DFT (r2SCAN) run on O vacancy in the near-interface region of the SiO2/4H-SiC stack with polar interfaces, model 3, 1.9 Å into the amorphous SiO2 from interface 1, the Si face, (0001), of 4H-SiC against SiO2, total charge 0, reaction: Si-Si + H2 → Si-H + H-Si (remark: one path at one site in one model; the reactants have a lower arrangement; not checked against measurements) finished: forward barrier = 1.73 eV, reaction energy (final less initial state) = -0.87 eV
HSE06 on r2SCAN geometries run on amorphous In-Zn oxide (In:Zn = 2:1), Zn atom (bonded to 4 O; 2.47 Å from the defect) at interstitial H (charge -1; as a hydroxyl; nearest metals Zn at 2.5 Å, In at 2.6 Å, In at 2.6 Å, Zn at 2.7 Å and In at 2.9 Å) (remark: such values missed their lab check; a learned potential made the glass; it may ionize in a larger cell; metals trap two of the electrons, and in HSE06 such forms are almost never as stable as charge +1; includes a lasting rearrangement of the glass) finished: quadrupole coupling C_Q of ⁶⁷Zn = 19.4 MHz
DFT (r2SCAN) run on zinc-blende GaAs (space group F-43m, no. 216), Si-vacancy pair (Si_As–V_As), total magnetic moment 1 μB for q = +1 and 0 μB for q = 0 (remark: one charge is never the lowest (negative U); one charge would lose its carrier to a band) finished: mass-weighted displacement ΔQ between the charge states (+1/0) = 9.01 amu^½ Å, largest displacement of an atom between the charge states (+1/0) = 0.80 Å
r2SCAN+rVV10 run on a single Sb adatom on TiN(111), with a full layer of NH in the places of the next N, unreacted with the surface (remark: this method missed its lab check; the intact adatom is only metastable; an idealized termination) finished: binding energy against the free atom (positive if bound) = 0.55 eV
hybrid DFT (HSE06) run on hexagonal GaN, Ca-F pair (Ca_Ga–F_i), charge -1, spin 1/2, about C1 symmetry, nucleus: F with 3 Ga at 2.00 to 2.19 Å, 1 Ca at 2.19 Å and 1 N at 2.25 Å, part of the defect, 2.25 Å from the atom with the most spin (remark: in a test radical the isotropic part was over 25% off the all-electron value) finished: principal ¹⁹F hyperfine value (smallest in size) = 2.36 MHz, principal ¹⁹F hyperfine value (middle in size) = 4.79 MHz, principal ¹⁹F hyperfine value (largest in size) = 231 MHz, core-polarization part of the isotropic ¹⁹F hyperfine coupling = -49.1 MHz
DFT (r2SCAN) run on hafnium interstitial in amorphous Ni60Nb40, optimized from starting points in the largest free-volume pockets, avg. over sites (remark: a learned potential made the glass) finished: Bader charge of Hf (at the easiest hop's saddle) = 1.34 e, Bader volume of Hf (at the easiest hop's saddle) = 14.0 Å³, magnetic moment of Hf (at the easiest hop's saddle) = 0 μB, distance from Hf to its nearest atom (at the easiest hop's saddle) = 2.44 Å
r2SCAN+rVV10//rev-vdW-DF2 run on decomposition of adsorbed CHCHCCHCC to adsorbed CCHCC and adsorbed C2H2 on the Ir(100) surface (remark: the same calculation in rev-vdW-DF2 missed its lab check) finished: activation barrier from the adsorbed reactant = 1.33 eV
r2SCAN molecular dynamics run on free monolayer of h-BN, one impact of a neutral 35 eV Ar atom, at normal incidence onto a 0 K slab, trajectory passing 0.71 Å from B and 0.73 Å from N, both at the top, depths measured from the host's highest atom, positive downward, negative above (remark: one trajectory, not a mean) finished: depth of the projectile (at 1 fs) = -3.42 Å, depth of the projectile (at 6 fs) = -2.77 Å, depth of the projectile (at 11 fs) = -2.12 Å, depth of the projectile (at 16.4 fs) = -1.48 Å, depth of the projectile (at 21.9 fs) = -0.99 Å, depth of the projectile (at 25.6 fs) = -0.80 Å
binary-encounter-Bethe (BEB) theory on G0W0 levels//ωB97X-D3(BJ) run on gaseous YH2(OH), name: dihydrido(hydroxo)yttrium (remark: not checked against measurements) finished: electron-impact ionization rate coefficient (Maxwellian electrons, kT = 2 eV) = 5.1e-16 m³/s, electron-impact ionization rate coefficient (Maxwellian electrons, kT = 3 eV) = 3.4e-15 m³/s, electron-impact ionization rate coefficient (Maxwellian electrons, kT = 5 eV) = 1.8e-14 m³/s, electron-impact ionization rate coefficient (Maxwellian electrons, kT = 10 eV) = 7.3e-14 m³/s
hybrid DFT (HSE06) run on a Ga vacancy near the interface of pseudomorphic Al0.25Ga0.75N on GaN(0001), 3.6 Å into the GaN from interface 1, the Ga face, (0001), of GaN against Al0.25Ga0.75N, at a site bonded to 4 N (remark: one site in one model; the defect moves or rebonds away from this site; this method missed its lab check) finished: transition level above valence band of GaN (+3/0) = 0.86 eV, transition level below conduction band of GaN (+3/0) = 2.35 eV, transition level above valence band of Al0.25Ga0.75N (+3/0) = 1.11 eV, transition level below conduction band of Al0.25Ga0.75N (+3/0) = 2.60 eV
a mean-field microkinetic model on RPBE//rev-vdW-DF2 (worse than guessing on published processes) run on thermal ALD of NiAl on Al/Ni-terminated NiAl(110) from Ni(dmap)2, then AlCl3, then H2, doses: 10 Pa for 2 s then 100 Pa for 10 s then 100 Pa for 10 s, with 5 s purges, dmap: 1-dimethylamino-2-propoxide (remark: this model missed its lab check; growth from the precursor alone may be false; the model has no sink for the precursor's carbon, so any that stays limits growth; saturation is unsure, as dense layers rebuild the surface; no growth of NiAl; that may be false, as this functional puts deposition too far uphill; not yet steady) finished: net Al growth per cycle (400 °C) = -0.0086 atoms/nm², net Ni growth per cycle (400 °C) = -0.0075 atoms/nm²
DFT (r2SCAN) run on Al,P co-doped antipolar orthorhombic Pbca Hf0.5Zr0.5O2 with 6.25% Al and 6.25% P on the cation sites, σ = 0, single SQS configuration, Hf14Zr14Al2P2O64 (remark: not checked against measurements) finished: shortest edge of the pseudocubic cell = 5.035 Å, middle edge of the pseudocubic cell = 5.088 Å, longest edge of the pseudocubic cell = 5.181 Å